Compound  Symmetry  System  Theory  Result
LiCo3O6  C2/m  -2% biaxial strain in the (001) plane  vdW-DF-C09  net magnetic moment 0.20 μB/atom
CsMnH$_3$  #221  -  GGA-PBEsol  net magnetic moment 0.00 μB/atom
Pd2Ni2GeSi3  Pm  +0.75% biaxial strain in the (001) plane  MACE-MPA-0 (machine-learned potential)  volume 13.9 Å³/atom
ordered Hf$_{0.5}$Zr$_{0.5}$Cl$_4$  #3  (001) plane strained biaxially by +1.5%, remaining dimensions unchanged  r2SCAN+D3(BJ)  energy relative to the unstrained cell 0.802 meV/atom; mean in-plane stress, positive in tension 0.539 GPa
InBN2  R3m  -  PET-MAD-S 1.6 (machine-learned potential)  lowest optical phonon at the zone centre (negative if imaginary) 163.0 cm⁻¹
ScSbSeTe$_2$  #11  (001)-plane biaxial strain: -1.5%  r2SCAN+D3(BJ)  longest distance from Sc to its first shell of neighbours 3.036 Å; strain normal to the (001) plane 1.462 %
Ag$_6$TeSe$_5$  #156  (0001)-plane biaxial strain: -3%  MACE-MPA-0 (machine-learned potential)  energy relative to the unstrained cell 7.672 meV/atom; mean in-plane stress, positive in tension -1.533 GPa
TaVWN$_3$  #38  under 3 GPa  r²SCAN  volume 9.8 Å³/atom